TlTi₃C (Pm3̄m, cubic) was studied in RPBE, where its average DOS within approximately ±0.2 eV of the Fermi level equals 0.794 states/eV per atom. Within vdW-DF, MnPTe₃ (C2/m, monoclinic) (-2% equibiaxial strain in (001)) is found to have an average DOS within approximately ±0.2 eV of the Fermi level of 0.392 states/eV per atom and a largest local spin magnetic moment μ_spin of 2.721 μ_B.